Calculated properties

Sr2InGaSe5 [Cmc21] by r²SCAN+rVV10 -> Pugh ratio (K/G) 2.10, longitudinal wave velocity 3.72 km s⁻¹, transverse speed of sound 2.01 km s⁻¹, Debye sound velocity v_D 2.24 km s⁻¹, characteristic Debye temperature Θ 225 K, κ_L,min 0.49 W/(m K)